Simulation summary

At the r2SCAN+D3(BJ) level, trigonal ordered VS1.5Se0.5 [P3m1, #156] shows an average DOS within approximately ±0.2 eV of the Fermi level of 0.227 states/eV per atom, a DOS spin polarization near EF of -62.60 % and a largest single-site spin moment (m_max) of 1.008 μ_B.
According to DFT-PBEsol, FeAl5 [P-62m] (spins ferromagnetic) has a cell length a of 4.713 Å, a cell parameter along the c axis of 4.420 Å, a crystallographic density Dx of 3.725 g/cm^3 and a mean nearest-neighbour (NN) spacing of 2.638 Å.
At the DFT-r2SCAN level, trigonal Sr2AgHgBi2 [P3m1, #156] (-1.5% (0001) biaxial strain) shows a strain perpendicular to the (0001) plane of 1.482 %.
According to GFN1-xTB (tight binding), trigonal AgCu8 [P-31m, #162] has an average volume per atom of 14.5 Å^3/atom.
According to DFT-PBEsol, cubic Cs2NbI6 [Fm-3m, #225] (remark: without LO-TO splitting) has a highest phonon wavenumber at q = 0 (without LO–TO splitting) of 184 1/cm.
According to AM05, rhombohedral Ni2CuAl4 [R-3m, #166] has an average volume per atom of 14.8 Å^3/atom.
At the r2SCAN+rVV10 level, trigonal W2TiMoS8 [P3m1, #156] (+1.6% (0001) biaxial strain) shows a cell length a of 3.260 Å, a cell parameter along the c axis of 24.55 Å, a crystallographic density Dx of 5.643 g/cm^3, a mean nearest-neighbour (NN) spacing of 2.424 Å, a shortest W–X distance (X in the first shell) of 2.428 Å and a largest W–ligand distance in the first coordination shell of 2.428 Å.
At the DFT-r2SCAN level, tetragonal La2MnAlO6 [P4/mmm, #123] shows an average volume per atom of 11.4 Å^3/atom.
At the DFT-PBEsol level, tetragonal TaMnPd6 [P4/mmm, #123] shows a second-order elastic constant C13 of 158.1 GPa, a second-order elastic constant C33 of 281.2 GPa, a second-order elastic constant C44 of 119.5 GPa, a largest single-site spin moment (m_max) of 3.951 μ_B, a magnetocrystalline anisotropy energy (positive for an easy axis) of 0.004 meV per atom and a MAE density (easy axis if positive) of 0.044 MJ/m³.
According to DFT-r2SCAN, pre-perovskite lead titanate [I4/m, #87] (at 20 GPa) has a hole effective mass (harmonic mean over directions) of 0.807 m_e.
According to DFT-r2SCAN, monoclinic ordered Cd0.8Zn0.2S0.2Te0.2Se0.6 [C2, #5] (+2.4% uniaxial strain parallel to [010]) has an average volume per atom of 28.2 Å^3/atom.
According to DFT-r2SCAN, monoclinic C2H4N2Te2 [P2_1/c, #14] has an electron band mass of 1.07 m_e.